Computed values

wurtzite AlN [P63mc], Ni on Al's site, charge -1, spin 1, about Cs symmetry, nucleus: Ni with 4 N at 2.01 to 2.03 Å, part of the defect and with the most spin by HSE06 (remark: transition-metal guests' couplings missed their lab check; much of the isotropic part may be the PAW potential's error; the orbital term is left out, and may be large) -> smallest-magnitude principal value of the ⁶¹Ni hyperfine tensor 29.9 MHz, intermediate-magnitude principal value of the ⁶¹Ni hyperfine tensor 43.9 MHz, principal component of A(⁶¹Ni) with the largest absolute value 72.8 MHz, core-polarisation contribution to a_iso(⁶¹Ni) 82.7 MHz